Computed values

r²SCAN+U gives CsCeNb2O7 (space group P4/mmm) a maximum integrated spin magnetization within an atomic sphere of 0.95 μ_B.